Computed values

r²SCAN+rVV10 with HSE06 band edges run on P-3m1 BaMg2As2(0001) on P-31m InSiTe3(0001) finished: valence band lineup (BaMg2As2 measured from InSiTe3) = 0.56 eV, conduction band lineup (BaMg2As2 measured from InSiTe3) = 1.26 eV
HSE06 run on cubic Ge(110)/cubic GaP(110) heterointerface finished: valence band lineup (Ge measured from GaP) = 1.16 eV; vs measured: the interface of Ge with GaP: valence band offset = 0.8 eV (in size, photoemission)
r²SCAN+rVV10 with HSE06 band edges run on tetragonal InGaP2(100) [zincblende (110)]/tetragonal AgInS2(110) heterointerface (remark: not checked against measurements) finished: valence band lineup (InGaP2 measured from AgInS2) = 0.50 eV, conduction band lineup (InGaP2 measured from AgInS2) = 0.82 eV
r²SCAN+rVV10 with HSE06 band edges run on tetragonal MgSiAs2(110)/tetragonal AgGaS2(110) heterointerface (remark: not checked against measurements) finished: valence band lineup (MgSiAs2 measured from AgGaS2) = 0.80 eV, conduction band lineup (MgSiAs2 measured from AgGaS2) = 0.28 eV
r²SCAN+rVV10 with dielectric-dependent hybrid r²SCAN band edges run on I-42d CuInSe2(101) on I-42d MgGeAs2(101), fit 2 (remark: this method missed its lab check) finished: valence band lineup (CuInSe2 measured from MgGeAs2) = -0.40 eV, conduction band lineup (CuInSe2 measured from MgGeAs2) = -1.31 eV
r²SCAN+rVV10 with HSE06 band edges run on rhombohedral Ba2NF(0001)/trigonal SrMg2N2(0001) heterointerface finished: valence band lineup (Ba2NF measured from SrMg2N2) = 0.08 eV, conduction band lineup (Ba2NF measured from SrMg2N2) = -1.03 eV
r²SCAN+rVV10 with HSE06 band edges run on monoclinic Y2GeO5(20-1)/cubic GaP(110) heterointerface finished: valence band lineup (Y2GeO5 measured from GaP) = -2.46 eV, conduction band lineup (Y2GeO5 measured from GaP) = 1.19 eV
r²SCAN+rVV10 with HSE06 band edges run on rhombohedral CrBr3(0001)/tetragonal ZrO2(101) heterointerface finished: valence band lineup (CrBr3 measured from ZrO2) = 0.40 eV, conduction band lineup (CrBr3 measured from ZrO2) = -2.29 eV
r²SCAN+rVV10 with HSE06 band edges run on cubic K2PdCl6(111)/rhombohedral Bi2Te2Se(0001) heterointerface finished: valence band lineup (K2PdCl6 measured from Bi2Te2Se) = -1.81 eV
r²SCAN+rVV10 with HSE06 band edges run on monoclinic LaVO4(011)/tetragonal AgAlS2(101) heterointerface finished: valence band lineup (LaVO4 measured from AgAlS2) = -3.02 eV, conduction band lineup (LaVO4 measured from AgAlS2) = -1.09 eV
HSE06 run on tetragonal CuAlSe2(110)/cubic ZnSe(110) heterointerface finished: valence band lineup (CuAlSe2 measured from ZnSe) = 0.45 eV
HSE06 run on tetragonal ZnSnP2(100)/cubic AlAs(100) heterointerface, lattice match 2 (remark: not checked against measurements) finished: valence band lineup (ZnSnP2 measured from AlAs) = 0.19 eV, conduction band lineup (ZnSnP2 measured from AlAs) = -0.06 eV
r²SCAN+rVV10 with dielectric-dependent hybrid r²SCAN band edges run on tetragonal ZnSiAs2(110)/tetragonal Ga2AsP(112) [zincblende (110)] heterointerface, lattice match 2 (remark: not checked against measurements) finished: valence band lineup (ZnSiAs2 measured from Ga2AsP) = 0.07 eV, conduction band lineup (ZnSiAs2 measured from Ga2AsP) = -0.01 eV
HSE06 run on tetragonal Ga2AsP(001) [zincblende (100)]/cubic ZnS(100) heterointerface, lattice match 2 (remark: not checked against measurements) finished: valence band lineup (Ga2AsP measured from ZnS) = 1.09 eV, conduction band lineup (Ga2AsP measured from ZnS) = -0.55 eV
r²SCAN+rVV10 with HSE06 band edges run on monoclinic HfS3(001)/trigonal Li2ZrF6(10-10) heterointerface finished: valence band lineup (HfS3 measured from Li2ZrF6) = 3.99 eV, conduction band lineup (HfS3 measured from Li2ZrF6) = -3.05 eV
r²SCAN+rVV10 with HSE06 band edges run on Ia-3 Lu2O3(100) on C2/c LuNbO4(010) finished: valence band lineup (Lu2O3 measured from LuNbO4) = 0.50 eV, conduction band lineup (Lu2O3 measured from LuNbO4) = 1.01 eV
r²SCAN+rVV10 with HSE06 band edges run on trigonal Ac2O3(0001)/trigonal CaMg2Sb2(0001) heterointerface finished: valence band lineup (Ac2O3 measured from CaMg2Sb2) = -2.99 eV, conduction band lineup (Ac2O3 measured from CaMg2Sb2) = 0.72 eV
r²SCAN+rVV10 with HSE06 band edges run on P63/mmc WS2(0001) on P63mc ZnO(0001)A finished: valence band lineup (WS2 measured from ZnO) = 0.02 eV, conduction band lineup (WS2 measured from ZnO) = -1.00 eV
r²SCAN+rVV10 with HSE06 band edges run on SiO2(101) [I-42d]/rhombohedral NaNO3(0001) heterointerface finished: valence band lineup (SiO2 measured from NaNO3) = -1.67 eV, conduction band lineup (SiO2 measured from NaNO3) = 1.02 eV
r²SCAN+rVV10 with HSE06 band edges run on cubic SrS(100)/monoclinic MgWO4(010) heterointerface finished: valence band lineup (SrS measured from MgWO4) = 2.66 eV, conduction band lineup (SrS measured from MgWO4) = 1.27 eV
r²SCAN+rVV10 with HSE06 band edges run on R-3m KErS2(0001) on Pmn21 Ag3AsS4(010) (remark: 4f levels left out) finished: valence band lineup (KErS2 measured from Ag3AsS4) = 1.18 eV, conduction band lineup (KErS2 measured from Ag3AsS4) = 2.79 eV
r²SCAN+rVV10 with HSE06 band edges run on orthorhombic LaAsTe(101)/tetragonal CuAlTe2(001) heterointerface finished: valence band lineup (LaAsTe measured from CuAlTe2) = 0.65 eV, conduction band lineup (LaAsTe measured from CuAlTe2) = -1.00 eV
r²SCAN+rVV10 with HSE06 band edges run on monoclinic AlGa3N4(010) [wurtzite (11-20)]/4H SiC(11-20) heterointerface finished: valence band lineup (AlGa3N4 measured from SiC) = -1.32 eV, conduction band lineup (AlGa3N4 measured from SiC) = -0.73 eV
r²SCAN+rVV10 with HSE06 band edges run on Pn-3m SiC2N4(111) on Fm-3m Mg2Sn(111) finished: valence band lineup (SiC2N4 measured from Mg2Sn) = -3.11 eV, conduction band lineup (SiC2N4 measured from Mg2Sn) = 2.41 eV
r²SCAN+rVV10 with HSE06 band edges run on trigonal HfS2(0001)/cubic Cu2O(111) heterointerface finished: valence band lineup (HfS2 measured from Cu2O) = -0.29 eV, conduction band lineup (HfS2 measured from Cu2O) = -0.40 eV
r²SCAN+rVV10 with HSE06 band edges run on rhombohedral KLuS2(0001)/trigonal CaIr2P2(0001) heterointerface finished: valence band lineup (KLuS2 measured from CaIr2P2) = -0.10 eV, conduction band lineup (KLuS2 measured from CaIr2P2) = 2.51 eV
r²SCAN+rVV10 with HSE06 band edges run on hexagonal InN(10-10)/monoclinic La2SiO5(010) heterointerface finished: valence band lineup (InN measured from La2SiO5) = 2.07 eV, conduction band lineup (InN measured from La2SiO5) = -3.49 eV
r²SCAN+rVV10 with HSE06 band edges run on hexagonal BeO(10-10)/tetragonal ZnCN2(100) heterointerface finished: valence band lineup (BeO measured from ZnCN2) = -1.16 eV, conduction band lineup (BeO measured from ZnCN2) = 3.51 eV
r²SCAN+rVV10 with HSE06 band edges run on orthorhombic PdS2(001)/orthorhombic AlInN2(100) [wurtzite (11-20)] heterointerface finished: valence band lineup (PdS2 measured from AlInN2) = 0.92 eV, conduction band lineup (PdS2 measured from AlInN2) = -0.69 eV
r²SCAN+rVV10 with HSE06 band edges run on P63/mmc MoS2(0001) on Fm-3m PbF2(111) finished: valence band lineup (MoS2 measured from PbF2) = 1.78 eV
r²SCAN+rVV10 with HSE06 band edges run on cubic PbSe(111)/hexagonal BN(0001) heterointerface finished: valence band lineup (PbSe measured from BN) = 2.78 eV
r²SCAN+rVV10 with HSE06 band edges run on cubic ZnTe(111)B/tetragonal BaTe2(100) heterointerface finished: valence band lineup (ZnTe measured from BaTe2) = -0.25 eV, conduction band lineup (ZnTe measured from BaTe2) = 0.70 eV